Simulation summary

tetragonal ordered Ga$_{0.5}$Al$_{0.5}$N (P4/mmm, #123), -1.6% biaxial strain in the (001) plane by DFT-PBEsol => a 2.880 Å, c-axis lattice parameter 4.204 Å, ρ 5.938 g cm⁻³, mean NN distance 2.037 Å, minimum distance from N to its nearest neighbors 2.037 Å, longest N–neighbour distance in the first coordination sphere 2.102 Å
monoclinic ordered Sn$_{0.25}$Ge$_{0.375}$Si$_{0.375}$ (Cm, #8) by DFT-PBEsol => a 13.53 Å, cell length b 4.100 Å, c-axis lattice parameter 7.125 Å, ρ 4.603 g cm⁻³, mean NN distance 2.439 Å, β angle of the conventional unit cell 100.0 deg
orthorhombic MnFePtPd (Cmmm, #65), -1% biaxial strain in the (001) plane by DFT-PBEsol => a 7.573 Å, cell length b 10.47 Å, c-axis lattice parameter 2.744 Å, ρ 12.59 g cm⁻³, mean NN distance 2.579 Å, minimum distance from Mn to its nearest neighbors 2.618 Å
TaRhTe$_{4}$, atomically thin sheet by DFT-PBEsol => a 3.711 Å, cell length b 12.41 Å, mean NN distance 2.677 Å, thickness excluding van der Waals radii 3.990 Å